Simulation summary

We ran r²SCAN on HSE06 geometries on a Ti atom occupying a Si lattice site paired with antisite C on the Si sublattice in 4H-CSi (P63mc) (4H structure, complex on a Si k-site and a second Si k-site, net charge -1, spin state S = 1/2, approximate point group C1) and found that its net spin on all the C atoms is 0.16 electrons, its net spin on all the Si atoms is 0.18 electrons and its net spin on all the Ti atoms is 0.66 electrons.

We ran DD-PBE0 on HSE06 geometries on a Ni substitutional in cubic diamond (C) (0 charge state, spin-1, near-C_3v symmetry) and found that its net spin on all the C atoms is 1.21 electrons and its net spin on all the Ni atoms is 0.79 electrons.